r2SCAN molecular dynamics run on free sheet of graphene, recoil ejection of C from the surface, kick 25° from the outward normal at a random open azimuth to the C atom, which has 3 C-C bonds to the surface and is outermost, 3.91 nm² cell at 0 K, one trajectory after a recoil of 22.07 eV finished: restoring force on C at 35.94 fs = 0.58 eV/Å, restoring force on C at 44.63 fs = 0.26 eV/Å